Computed values

1. low-density a-InGaZnO4 model with ρ = 5.53 g·cm⁻³, O atom (bonded to 1 In and 2 Zn at 1.91 to 2.05 Å), defect-free, melt-quenched sample 3: r2SCAN (remark: such values missed their lab check; a learned potential made the glass) oxygen-17 quadrupolar coupling C_Q 5.05 MHz, EFG asymmetry parameter η 0.74